PBE0-D3(BJ)//ωB97X-D3(BJ) gives the exchange reaction RuHCl(CO)₃(g) + SiH₄(g) → RuH₂(CO)₃(g) + SiH₃Cl(g) (remark: not checked against measurements; the saddle lies below the separated products) a ΔH‡ (298 K, singlet path, vs. separated reactants) of -1.5 kJ mol⁻¹.